1. tetragonal ordered AlP$_{0.5}$As$_{0.5}$ [P$\bar{4}$m2], at 2 GPa: PBEsol lowest optical phonon at the zone centre (negative if imaginary) 108.4 cm⁻¹